{"formula": "Al2CaO4", "sg": "#11", "xc": "HSE", "average distance from Ca to its 7 nearest neighbors [Å]": 2.428}
{"formula": "BiCaKO5Sr", "sg": "#44", "xc": "HSE", "average distance from Ca to its 7 nearest neighbors [Å]": 2.534}